At the DFT-PBEsol level, monoclinic SnSi2C3 (space group Cm) shows a mean electron effective mass of 0.31 m_e. According to DFT-r2SCAN, orthorhombic Cd5SSe2Te2 (space group Imm2) has a mean electron effective mass of 0.10 m_e. According to DFT (LDA), cubic CsPbF3 (cesium lead fluoride) (space group Pm-3m) (with the lattice vectors of CsCaF3) has a mean electron effective mass of 0.31 m_e. According to DFT-r2SCAN, cubic perovskite strontium zirconate has a mean electron effective mass of 0.52 m_e. According to optB86b-vdW, CsCl-type CsBr (space group Pm-3m) has a mean electron effective mass of 0.30 m_e. According to vdW-DF2, HfGeO4 (space group Pmn21) has a mean electron effective mass of 0.65 m_e. According to PBE+U, orthorhombic HfZr2SiO8 (space group Cmm2) has a mean electron effective mass of 0.97 m_e. At the revTPSS level, monoclinic Sc2AsN (space group Cm) shows a mean electron effective mass of 1.35 m_e.